Compound  System  Method  Remark  Built-in voltage (top electron barrier minus bottom, at zero displacement field) [V]
metal-ferroelectric-metal stack of (001)-oriented P4mm PbZr0.5Ti0.5O3 and Ni(001) electrodes at zero bias  16 cation planes thick, ending in (Zr,Ti)O2 below and PbO above, ordered alloy, fcc Ni strained to fit the film, single domain  LDA on r2SCAN+rVV10 geometries  not checked against measurements; an interface reacted; carriers spilled into the film in r2SCAN+rVV10, so barriers and fields reflect a pinned band edge, not the interface; such voltages were far off in lab checks, mostly with the wrong sign  0.42
a shorted capacitor of wurtzite Al0.67Sc0.33N (0001) between Mo(110) electrodes  8 cation planes thick, ordered alloy with zigzag chains of the rarer cation, bcc Mo strained to fit the film, abrupt single-domain model, with Nb in place of the metal of the electrode's first plane at its top interface  r2SCAN+rVV10  not checked against measurements; such voltages were far off in lab checks, mostly with the wrong sign  -0.22
parallel-plate capacitor of wurtzite-type Al0.67Sc0.33N(0001) with both W(110) plates grounded  8 cation planes thick, ordered alloy with zigzag chains of the rarer cation, bcc W strained to fit the film, abrupt single-domain model, with 2/3 N added for each outermost cation at its top interface  TASK on r2SCAN+rVV10 geometries  not checked against measurements; an electrode reconstructed; such voltages were far off in lab checks, mostly with the wrong sign  0.86